First-principles data

compound, case, theory, remark, result
clean TiN (100) facet, "reaction [C2H3O2]* + MoCp2H2 → H* + [C2H3O2]MoH(C5H5)2* (MoCp2H2 = bis(cyclopentadienyl)dihydridomolybdenum) at a full inhibitor layer of acetic acid (bound by AcOH → C2H3O2* + ½ H2; 5.6 per nm²), 1.78 nm² supercell", r2SCAN+rVV10, an unconfirmed saddle, reacting Mo–O bond distance at the saddle point 2.66 Å; reacting H–Ti bond distance at the saddle point 2.12 Å; reacting Mo–H bond distance at the saddle point 2.47 Å; reacting O–Ti bond distance at the saddle point 4.17 Å
amorphous SiO2 with one OH group to six Si (modelled as Si36O75H6), "one Kr atom, at one cell's bottleneck, in a ring of 10 Si and 10 O atoms, centred 0.55 Å from the nearest atom of the undisturbed glass, closest contact Kr to H 2.52 Å, at the transition state", r2SCAN+rVV10, the glass is a bond-switching model, highest harmonic frequency of the guest (host atoms fixed) 170 cm-1; 2nd highest harmonic normal-mode frequency of the gas species with the glass network fixed 110 cm-1
SiHCl3(ads) → SiCl3(ads) + H(ads) on CoSi(100) with mixed Co/Si termination, -, RPBE//rev-vdW-DF2, not checked against measurements; a pose with a barely broken bond is lower, "surface reaction energy ΔE, each adsorbate in its own cell -0.65 eV"
the reaction AlH(MeCp)* → AlH* + (MeCp)* on Al/Sc-terminated Al3Sc(111), -, harmonic transition-state theory on RPBE//rev-vdW-DF2, -, log10 k_fwd (s⁻¹) at 200 °C 5.4; log10 k_fwd (s⁻¹) at 300 °C 6.8; log10 k_fwd (s⁻¹) at 400 °C 7.7; base-10 logarithm of the per-site reverse rate constant in s⁻¹ at 300 °C and unit coverages 7.0
SnS monolayer (SnS structure type), "ε_biaxial = +1%, optimised from a polar initial guess", r2SCAN meta-GGA, not checked against measurements, a_armchair 4.530 Å; lattice constant along the zigzag direction 3.986 Å; thickness between the outermost atomic planes 2.92 Å; polar cation displacement along the armchair direction 0.543 Å; 2D polarisation P_∥ parallel to the layer 389 pC/m; mean effective charge of a metal cation over its polar off-centre shift 4.0 e
gas-phase reaction cyclo[CH(SiCl3)CHCHCHCH] → cyclo[C(SiCl2)CHCHCHCH] + HCl, -, r2SCAN+rVV10//PBE0-D3(BJ), the same calculation in ωB97M-V missed its lab check on main-group barriers; the saddle lies below the separated products, "activation enthalpy ΔH‡ at 298 K, one step 275.0 kJ/mol"
"individual Fe atom on free-standing graphene with a pore-6 defect (six atoms of one ring removed), its 6 edge atoms each decorated with a single H", -, rev-vdW-DF2 on r2SCAN+rVV10 geometries, the same calculation in r2SCAN+rVV10 missed its lab check, "E_bind at the most favourable binding site, free-atom reference, positive when bound 0.98 eV; ΔE_min (ref. adatom on pristine sheet) -0.43 eV"
AlN(10-10) passivated with one NH2 group on every outermost Al and one H atom on every outermost N, "band of the bend of NH bonded to Al and Hf (mixed with the rock of NH2 bonded to Al; the lower in wavenumber of 2 such; one mode per cell) at the reacting site after the step N-H* + Hf(NEtMe)4 → N-Hf(NEtMe)3* + HNEtMe, cell area 0.9 nm²", r2SCAN+rVV10, noisy force constants; the product may have lower forms, contrib. of named motion to band 32 %
clean (10-10)-oriented GaN surface, "surface Ga atom (bonded to 3 N, and to C of the adsorbate; 0.2 Å above the adsorbate-free surface's top heavy atom) beside reacted SiMe3(NMe2) (split into C4H12NSi (on Ga and N) and CH3 (on Ga)), surface concentration Γ = 1.01 nm⁻²", r2SCAN on r2SCAN+rVV10 geometries, other products may be lower, Ga Bader charge (ground state) 1.50 e; Bader charge of Ga with the core hole (hole charge included) 1.80 e
pseudomorphic V on bare TiC(100), -, DFT (PBEsol), the same calculation in r2SCAN+rVV10 missed its lab check on wetting; the program warned about an electronic state, "per-atom atomization energy of the first adsorbed monolayer, to free atoms and the bare substrate 4.93 eV"
reaction Ta((CH3)3CN)N* → TaN* + (CH3)3CN* on N-terminated ε-TaN(10-11), -, optB88-vdW//rev-vdW-DF2, this method puts whole depositions too far uphill, "surface reaction energy ΔE, each adsorbate in its own cell -0.24 eV"
"Ru(0001) (bare) vs. β-Si3N4(0001) (OH: 6.0 nm⁻², NH: 6.0 nm⁻²)", "initial uptake of tricarbonyl(trimethylenemethane)ruthenium after the inhibitor butanal (100 Pa; a layer with a one-molecule gap in each cell wherever it stays), gas-phase precursor at a pressure of 10 Pa", transition-state theory on rev-vdW-DF2//r2SCAN+rVV10 (no better than guessing on published processes), "this method missed its lab check on sticking probabilities; first steps on ideal surfaces, not a film's selectivity; the slab has a lower form; this approach missed its lab check on selectivity; uptake on Ru(0001) is rough; uptake on hydroxylated Si3N4 may be too low", "log₁₀ of the uptake selectivity ratio, Ru(0001) over hydroxylated Si3N4, at 150 °C 10.9"
adsorbed SiH3 on Mo(110) with preadsorbed (CH3)3CN at 1.7 per nm², surface cell area 1.75 nm², rev-vdW-DF2, an adsorbed state may be short-lived, smallest bond length between Si of the adsorbate and Mo of the surface 2.51 Å; smallest bond length between H of the adsorbate and Mo of the surface 1.86 Å; d_max(Si-H) within the adsorbate 1.72 Å
a-InGaZnO4, "O atom (bonded to 1 In, 1 Ga and 1 Zn; 2.38 Å from the defect) at interstitial H (charge -1; as a hydroxyl; nearest metals Zn at 2.3 Å, Zn at 2.5 Å, Ga at 2.6 Å, Zn at 2.6 Å and Ga at 2.7 Å)", LAK on r2SCAN geometries, "such values missed their lab check; a learned potential made the glass; metals trap two of the electrons, and in HSE06 such forms are almost never as stable as charge +1", ¹⁷O quadrupole coupling constant (C_Q) 3.82 MHz
alpha-Si3N4, "Na(Si), substitutional on Wyckoff letter c (multiplicity 6), nitrogen coordination number 4, mean neighbour distance 1.74 Å", G0W0@r2SCAN + r2SCAN relaxation energies, the host's gap may be too narrow; not converged with the cell's size; not checked against measurements, (0/1-) thermodynamic transition level above the valence band edge 1.27 eV; (1-/2-) thermodynamic transition level above the valence band edge 3.80 eV
zinc-blende SiC, "Zn(i), charge state +2", HSE06 (partly with r2SCAN force constants) + T-matrix, not checked against measurements; the defect's scattering is probably a little low; a weak resonance can come from the cell's size, resonance frequency for phonon scattering 5.3 THz